DFT results

| formula | space group | functional | V/N [Å³/atom] |
|---|---|---|---|
| ordered PbSnMg₀.₅Cd₀.₅Se₃ | C2 | PBEsol | 25.4 |
| ZrClBr₂ | Cmcm | r2SCAN+D3(BJ) | 29.4 |